Simulation summary

V2Ag5Au3 [Amm2]
functional: BEEF-vdW
remark: doubtful: the cell and its end members may not have kept one structure
enthalpy of mixing ΔH_mix from the I4/mmm end members VAu4 and VAg4: -16.83 meV/atom